- ClCs2F5Pb2 (No. 44): r2SCAN electronic permittivity 2.93
- 3R-CuGaO2: r2SCAN electronic permittivity 5.47, lowest optical vibration at Γ 133 cm⁻¹, highest vibration at Γ, with the longitudinal shift 755 cm⁻¹, mean frequency of the polar vibrations 405 cm⁻¹
- Cl4Cs2SeZr (No. 63): r2SCAN electronic permittivity 3.29, lowest optical vibration 29 cm⁻¹, highest vibration at Γ, with the longitudinal shift 310 cm⁻¹, largest principal refractive index 2.05, largest principal Born charge of Zr 7.66 e
- WO3 (R3): r2SCAN electronic permittivity 4.41, lowest optical vibration 50 cm⁻¹, highest vibration at Γ, with the longitudinal shift 1004 cm⁻¹, largest principal refractive index 2.10, largest principal Born charge of W 12.43 e; vs measured: WO3 (P21/c): electronic permittivity 5 (300 K)